C11H6ClO3P (space group P-1, #2), P = 4.5 GPa by r²SCAN+D3(BJ) (remark: without LO-TO splitting) → highest Γ-point phonon frequency 3313 cm^-1